Simulation summary

- interface of β-Ga0.75Al1.25O3 with β-AlGaO3 grown on β-Ga0.75Al1.25O3(010): a dielectric-dependent hybrid + SOC electron barrier from the first layer into the second -0.213 eV, calculated first layer's gap 6.74 eV, calculated second layer's gap 6.45 eV